Simulation summary

Pt replacing Ti (PtTi) in rutile titanium dioxide (μ<sub>tot</sub>(q = 0) = 0 μB, μ<sub>tot</sub>(q = -1) = 1 μB) was studied in HISS (remark: depends on the cell's size; such values missed their lab check), where its vertical photoionization energy (electron release from charge -1) equals 1.83 eV.
A defect pair of Si replacing Hf and the O vacancy (SiHf–VO) in m-hafnium oxide (3-fold Hf-coordinated O site, mean distance 2.08 Å, total magnetic moment 0 μB for q = 0 and 1 μB for q = -1) was studied in HISS (remark: such values missed their lab check), where its vertical photoionization energy (electron release from charge -1) equals 2.66 eV.
Within HSE06, a defect pair of N replacing O and the O vacancy (NO–VO) in β-gallium oxide (No. 12) (O sites with 3 Ga ligands, mean bond length 1.91 Å, and 4 Ga ligands, mean bond length 2.01 Å, net spin moment 1 μB when the charge is 0 and 0 μB when it is -1, metastable geometry at charge -1) (remark: one charge is never the lowest (negative U); such energies were too low in their lab check) is found to have a vertical photoionization energy (electron release from charge -1) of 2.15 eV.
N replacing O (NO) in monoclinic zirconia (No. 14) (O site with 3 Zr ligands, mean bond length 2.09 Å, net spin moment 0 μB when the charge is +3 and 1 μB when it is +2, metastable geometry at charge +3) was studied in DD-r2SCAN (remark: one charge is never the lowest (negative U); a lower electronic state was found; the host also self-traps holes; such values missed their lab check), where its vertical photoionization energy (hole release from charge +3) equals 2.32 eV.
Within DD-r2SCAN, a defect pair of As replacing Si and C replacing O (AsSi–CO) in quartz (silica) (No. 154) (M<sub>tot</sub> = 0 μ_B at q = -1, M<sub>tot</sub> = 1 μ_B at q = -2, metastable state at q = -1) (remark: it has rearranged away from the named sites; one charge is never the lowest (negative U); the pair isn't bound at some charges; such values missed their lab check) is found to have a vertical photoionization energy (electron release from charge -2) of 4.22 eV and a vertical emission energy if radiative (hole capture at charge -2) of 6.36 eV.